At the r2SCAN+DMFT at 600 K with no U on the anions and a fixed double counting level, Mn2MgNaGeAs (P4mm, no. 99) (double counting: fixed, bands: r2scan, kelvin: 600, wavelength: 5000) shows a paramagnet's gap in DMFT's optics of 0.0 eV, a reflectance at 5000 nm by DMFT of 68 %, an absorption coefficient at 5000 nm by DMFT of 13.6 per μm, a weight of the conductivity under 0.5 eV by DMFT, as a share of the bands' of 67 %, a solar absorptance of a flat surface by DMFT of 55 % and a daylight transmittance of a metal's 10 nm film by DMFT of 37 %.

At the r2SCAN+DMFT at 600 K with no U on the anions level, Ni11GaGe6O24 (P-3m1) (double counting: following, bands: r2scan, kelvin: 600, wavelength: 5000) shows a paramagnet's gap in DMFT's optics of 0.0 eV, a reflectance at 5000 nm by DMFT of 72 %, an absorption coefficient at 5000 nm by DMFT of 16.8 per μm, a weight of the conductivity under 0.5 eV by DMFT, as a share of the bands' of 19 %, a solar absorptance of a flat surface by DMFT of 84 % and a daylight transmittance of a metal's 10 nm film by DMFT of 94 %.